Simulation summary

amorphous In-Ga-O with In:Ga = 1:5, Ga atom (with a share of the trapped electrons; neighbours O at 1.89, 1.89 and 1.94 Å; nearest metal Ga at 2.49 Å; 4.55 Å from the defect) at an O vacancy holding one H (charge -1; as H on metal; the missing O was bonded to 3 Ga; nearest metals Ga at 1.6 Å, Ga at 1.8 Å, Ga at 2.5 Å, Ga at 3.4 Å and Ga at 3.6 Å) by DFT-r2SCAN (remark: a learned potential made the glass; metals trap two of the electrons, and in HSE06 such forms are almost never as stable as charge +1) → defect-induced increase in the s-electron population of the atom's sphere 0.09
amorphous In-Ga oxide (In:Ga = 1:2), In atom (with a share of the trapped electrons; neighbours O at 2.17, 2.19, 2.20 and 2.25 Å; nearest metal In at 2.94 Å; 1.91 Å from the defect) at an O vacancy holding one H (charge -1; as H on metal; the missing O was bonded to 2 In and 1 Ga; nearest metals In at 1.9 Å, In at 1.9 Å, Ga at 1.9 Å, In at 3.3 Å and Ga at 3.5 Å) by DFT-r2SCAN (remark: a learned potential made the glass; metals trap two of the electrons, and in HSE06 such forms are almost never as stable as charge +1) → defect-induced increase in the s-electron population of the atom's sphere 0.10
amorphous In-Ga-O with In:Ga = 1:1, In atom (with a share of the trapped electrons; neighbours O at 2.20, 2.27, 2.37 and 2.40 Å; nearest metal Ga at 3.19 Å; 1.95 Å from the defect) at an O vacancy (charge 0; the missing O was bonded to 2 In and 2 Ga; nearest metals In at 2.0 Å, Ga at 2.0 Å, Ga at 2.4 Å, In at 2.9 Å and In at 3.4 Å) by DFT-r2SCAN (remark: a learned potential made the glass) → defect-induced increase in the s-electron population of the atom's sphere 0.21
amorphous In-Zn oxide (In:Zn = 1:3), Zn atom (with a share of the trapped electrons; neighbours O at 1.92, 1.95 and 2.33 Å; nearest metal In at 2.51 Å; 2.68 Å from the defect) at interstitial H (charge -1; as a hydroxyl; nearest metals Zn at 2.5 Å, Zn at 2.6 Å, Zn at 2.7 Å, Zn at 2.7 Å and In at 2.9 Å) by DFT-r2SCAN (remark: a learned potential made the glass; it may ionize in a larger cell; metals trap two of the electrons, and in HSE06 such forms are almost never as stable as charge +1; includes a lasting rearrangement of the glass) → defect-induced increase in the s-electron population of the atom's sphere 0.07
amorphous In-Ga-Zn oxide (In:Ga:Zn = 3:2:1), In atom (with a share of the trapped electrons; neighbours O at 2.14, 2.19, 2.20 and 2.29 Å; nearest metal Ga at 2.58 Å; 1.57 Å from the defect) at an O vacancy (charge 0; the missing O was bonded to 1 In, 2 Ga and 1 Zn; nearest metals In at 1.6 Å, Ga at 1.6 Å, Ga at 2.7 Å, Zn at 3.1 Å and Ga at 3.2 Å) by DFT-r2SCAN (remark: a learned potential made the glass; the structure isn't a minimum in HSE06) → defect-induced increase in the s-electron population of the atom's sphere 0.14
amorphous phase of In-Ga-Zn-O with 1:3:6 cation stoichiometry, Zn atom (with a share of the trapped electrons; neighbours O at 1.91 and 1.91 Å; nearest metal Ga at 2.45 Å; 1.52 Å from the defect) at an O vacancy (charge 0; the missing O was bonded to 1 Ga and 3 Zn; nearest metals Zn at 1.5 Å, Ga at 1.6 Å, Zn at 2.0 Å, Zn at 2.7 Å and Zn at 3.5 Å) by DFT-r2SCAN (remark: a learned potential made the glass) → defect-induced increase in the s-electron population of the atom's sphere 0.07
InGaZnO4 (amorphous, low density, 4.75 g/cm³), Ga atom (with a share of the trapped electrons; neighbours O at 1.85, 1.88 and 1.89 Å; nearest metal Zn at 2.45 Å; 4.6 Å from the defect) at interstitial H (charge -1; as a hydroxyl; nearest metals Zn at 2.6 Å, Zn at 2.7 Å, In at 3.0 Å, Ga at 3.5 Å and In at 3.8 Å) by DFT-r2SCAN (remark: a learned potential made the glass; the structure isn't a minimum in HSE06; metals trap two of the electrons, and in HSE06 such forms are almost never as stable as charge +1; includes a lasting rearrangement of the glass) → defect-induced increase in the s-electron population of the atom's sphere 0.09
amorphous Ga-Zn-O with Ga:Zn = 1:5, Zn atom (with a share of the trapped electrons; neighbours O at 1.96, 2.05 and 2.19 Å; nearest metal Zn at 2.64 Å; 1.65 Å from the defect) at an O vacancy (charge 0; the missing O was bonded to 4 Zn; nearest metals Zn at 1.6 Å, Zn at 1.7 Å, Zn at 1.7 Å, Zn at 2.0 Å and Zn at 3.1 Å) by DFT-r2SCAN (remark: a learned potential made the glass) → defect-induced increase in the s-electron population of the atom's sphere 0.05